Computed values

[MACE-MPA-0 (machine-learned potential)] monoclinic Ti₂Bi₅O₁₂ (space group No. 12): minimum optical phonon frequency ω_min at the Γ point (imaginary modes negative) = -40.29 cm-1
[HSE06] Si5C (space group P3m1), +1.6% biaxial strain in the (0001) plane: minimum optical phonon frequency ω_min at the Γ point (imaginary modes negative) = 109.2 cm-1
[PBEsol] rhombohedral CdTl₄Sb₄Te (space group No. 160), lattice fixed to that of CdTl₄Sb₄Se: minimum optical phonon frequency ω_min at the Γ point (imaginary modes negative) = 16.48 cm-1
[HSE06] monoclinic SrZrBi₂O₈ (space group No. 12): minimum optical phonon frequency ω_min at the Γ point (imaginary modes negative) = 78.00 cm-1
[PBEsol] Hg4S3Se (space group Cm): minimum optical phonon frequency ω_min at the Γ point (imaginary modes negative) = 20.94 cm-1
[r2SCAN+D3(BJ)] tetragonal SrCa₃S₄ (space group No. 123), uniaxially strained by +1.5% along [110], zero transverse strain: minimum optical phonon frequency ω_min at the Γ point (imaginary modes negative) = 74.70 cm-1, mean electronic dielectric constant ε_∞ = 4.509, long-wavelength refractive index n_∞ averaged over polarisation directions = 2.123
[PBEsol+D3] tetragonal Bi₃O₄Br (space group No. 123): minimum optical phonon frequency ω_min at the Γ point (imaginary modes negative) = 53.63 cm-1
[Stillinger-Weber (force field)] rhombohedral Cd₄ZnS₄Se (space group No. 160): minimum optical phonon frequency ω_min at the Γ point (imaginary modes negative) = 51.88 cm-1
[r²SCAN] hexagonal SrBaNI (space group No. 186): minimum optical phonon frequency ω_min at the Γ point (imaginary modes negative) = 32.84 cm-1, average lattice thermal conductivity at 300 K = 1.801 W/mK, basal-plane (⊥ c) lattice thermal conductivity at T = 300 K = 2.010 W/mK, c-axis lattice thermal conductivity at 300 K = 1.384 W/mK, average κ_L at 300 K (isotopically pure) = 1.803 W/mK
[PET-OMAD-S (machine-learned potential)] orthorhombic ScGa₂N₃ (space group No. 44): minimum optical phonon frequency ω_min at the Γ point (imaginary modes negative) = 162.4 cm-1, average lattice thermal conductivity at 300 K = 65.63 W/mK, average κ_L at 300 K (isotopically pure) = 69.42 W/mK
[PET-MAD-S 1.6 (machine-learned potential)] monoclinic CaMg₂In₂N₄ (space group No. 8): minimum optical phonon frequency ω_min at the Γ point (imaginary modes negative) = 75.75 cm-1
[SevenNet-l3i5 (machine-learned potential)] cubic IrRhZnAl (space group No. 216): minimum optical phonon frequency ω_min at the Γ point (imaginary modes negative) = 152.4 cm-1